DFT results

| Formula | Space group | System | Method | Remark | Result |
|---|---|---|---|---|---|
| In3AlGa2S3Se3 | Cm | - | r2SCAN+D3(BJ) | - | energy of formation -0.72 eV/atom |
| Ti3TaO8 | Immm | - | r2SCAN meta-GGA | doubtful | density of states within about 0.4 eV of the Fermi level 0.327 states/eV per atom; spin polarisation near the Fermi level 64.61 % |
| Hf3TiO8 | Pmm2 | - | HSE06 hybrid DFT | - | theoretical band gap 4.07 eV |
| Ag3Cu2NiSn2 | Pmm2 | - | DFT (PBEsol) | - | density of states within about 0.2 eV of the Fermi level 0.344 states/eV per atom |
| ScInN2 | C2/m | ε_biax = -1% in the (001) plane | DFT-LDA | - | energy relative to the unstrained cell 2.946 meV/atom; mean in-plane stress, positive in tension -4.120 GPa |
| Co3Pd | C2/m | ε_biax = +1.5% in the (001) plane | WC | - | net moment 1.37 μB/atom |
| SnGeSe2 | Pmn2_1 | ε_biax = -2.25% in the (010) plane | rev-vdW-DF2 | - | theoretical band gap 0.00 eV |
| ScAlN2 | P-6m2 | - | GW (G0W0 from PBE) | - | theoretical band gap 2.84 eV |
| Cd2ZnSeTe2 | Imm2 | ε_biax = +1% in the (100) plane | r2SCAN meta-GGA | - | theoretical smallest direct gap 0.931 eV |
| MnBi2Te4 | - | sheet, +6% biaxial strain in its plane | DFT (PBEsol) | - | largest spin moment on one atom 4.221 μB; energy relative to the unstrained cell 42.70 meV/atom; mean in-plane stress, positive in tension 4.586 N/m |
| CdHgZn2S4 | P3m1 | ε_biax = -1% in the (0001) plane | r2SCAN meta-GGA | - | theoretical smallest direct gap 0.919 eV |
| HfZrO4 | Pc | - | DFT-LDA | - | theoretical band gap 3.87 eV |